Within r²SCAN, a free-standing 1.19 nm diameter [0001] nanowire of Ni2Al3 in P-3m1 (40 atoms per repeat, as Al24Ni16) is found to have a Fermi-level DOS per atom of 0.499 states/(eV atom). Within r2SCAN ΔSCF on r2SCAN+rVV10 geometries, an O atom (bonded to 2 Ta of the surface) of adsorbed atomic O on adsorbate-free cubic-phase TaN(100) with structural distortion (coverage 0.65 per nm²) (remark: its lab check passed, but had no case like this; the thin slab distorts; the surface is metastable, as it has a lower form; a lower magnetic state wasn't used; the slab is probably too thin, so it may be 0.4 eV off; a bond of the surface opens) is found to have an O 1s binding energy (referenced to the Fermi level, calibrated to one measured line) of 530.43 eV. An O atom (of a hydroxyl; neighbours Ga at 1.89 Å (which has 4 O), Ga at 2.05 Å (5 O); H at 0.985 Å; 0.99 Å from the defect) at interstitial H (charge -1; as a hydroxyl; nearest metals Ga at 2.3 Å, Ga at 2.3 Å, Ga at 2.4 Å, Ga at 2.5 Å and Ga at 2.9 Å) in Ga$_2$O$_3$ (amorphous) was studied in LAK on r2SCAN geometries (remark: such values missed their lab check; a learned potential made the glass; metals trap two of the electrons; includes a lasting rearrangement of the glass; the sign means little, as η is near 1), where its ¹⁷O C_Q equals 5.46 MHz and its quadrupolar asymmetry parameter η$_Q$ equals 0.96. Within rev-vdW-DF2, SiH$_2$Cl adsorbed on the CH$_3$O-precovered Si-terminated NbSi$_2$(10$\bar{1}$2) surface (7.8 CH$_3$O/nm²) (1.53 nm² cell) (remark: this method missed its lab check on clean surfaces; the surface itself rearranges) is found to have a formation energy relative to SiH$_4$(g), HCl(g) and H$_2$(g) of -0.86 eV and an E$_{ads}$ − E$_{ads}$(clean surface), positive if weaker of 0.93 eV. A surface Ti atom (bonded to 5 O, and to S of the adsorbate; 0.8 Å below the adsorbate-free surface's top heavy atom) beside intact adsorbed thiophene on bare anatase TiO2(101) (coverage 0.86 per nm²) was studied in PBEsol ΔSCF on r2SCAN+rVV10 geometries (remark: its lab check passed, but had no case like this; its calibration, in a metal, may not carry over; less sure, as electrons probably drifted into a level that the hole pulls down; less sure for a transition metal in a compound), where its BE(Ti 2p3/2) relative to E$_{vac}$ of the surface prior to adsorption (single-line experimental calibration) equals 462.88 eV. Within LAK on r2SCAN geometries, an In atom (bonded to 5 O; to 6 O without the defect; 2.63 Å from the defect) at an O vacancy (charge +2; the missing O was bonded to 3 In; nearest metals In at 2.4 Å, In at 2.6 Å, In at 2.8 Å, In at 2.8 Å and Ga at 2.9 Å) in amorphous ternary oxide containing indium and gallium in a mole ratio of 3 to 1 (remark: such values missed their lab check, which had only other elements; a learned potential made the glass) is found to have a ¹¹⁵In nuclear quadrupole coupling constant (C_Q) of 237 MHz. gaseous ZrOBr2 (name: dibromooxozirconium) was studied in binary-encounter-Bethe (BEB) theory on G0W0 levels//ωB97X-D3(BJ) (remark: not checked against measurements), where its maximum total ionisation cross section by electron impact equals 14.2 Å² and its electron energy E$_{max}$ at peak ionization cross section equals 68 eV. the metathesis reaction ZrF$_4$ + SiCl$_4$ → ZrClF$_3$ + SiCl$_3$F in the gas phase was studied in CCSD(T)//ωB97X-D3(BJ) (remark: not checked against measurements; part of the path wasn't followed, so the barrier may be higher; its basis overbinds saddles with such heavy atoms, so the barrier is probably too low), where its ΔH‡(298 K) from separated reactants on the singlet surface equals 45.2 kJ/mol. Si_Hf point defect close to the interface of amorphous HfO$_2$ on amorphous In$_3$GaZn$_2$O$_8$ (2.5 Å into the amorphous HfO2 from interface 1, at a site bonded to 8 O) was studied in HISS (remark: one site in one model; a metastable level in HSE06; not converged with the cell's size; the same calculation in HSE06 missed its lab check), where its +1/0 CTL referenced to the VBM of amorphous In$_3$GaZn$_2$O$_8$ equals 1.07 eV. the surface reaction Mo((CH$_3$)$_3$CN)2Cl$_2$(a) → Mo((CH$_3$)$_3$CN)Cl$_2$(a) + (CH$_3$)$_3$CN(a) on Mo(110) with a preadsorbed O density of 11.4 nm⁻² (1.75 nm² cell) was studied in rev-vdW-DF2 (remark: this method missed its lab check on clean surfaces' barriers; the layer rearranges into a higher form than its reference, and a lower one may exist; it may split as it lands; the layer has a lower arrangement that the search missed), where its activation energy from the adsorbed reactant equals 0.94 eV. Si$_2$H$_6$* → 2 SiH$_3$* over Si-terminated tetragonal MoSi$_2$(112) bearing 19.4 Mo atoms/nm² (1.24 nm² cell) was studied in rev-vdW-DF2 (remark: this method missed its lab check on clean surfaces' barriers; the surface itself rearranges; an adsorbed state may be short-lived; the layer rearranges into a lower form than its reference; the path may rise further; only an estimate, as no saddle converged; further bonds break past the saddle), where its E$_a$ of the reverse step, with the products adsorbed apart as the reference equals 2.13 eV. an α-PbO$_2$-type (TiO$_2$)_12 cell with Mg occupying 4 and Sb occupying 8 of the Ti positions (lowest arrangement found, stress-free) was studied in GGA-PBEsol (remark: the same calculation in r2SCAN+rVV10 missed its lab check; these methods wrongly put other TiO2 phases below rutile; the α-PbO2-type cell's phonons weren't tested), where its energy difference ΔE relative to the rutile structure equals 158.3 meV per formula unit.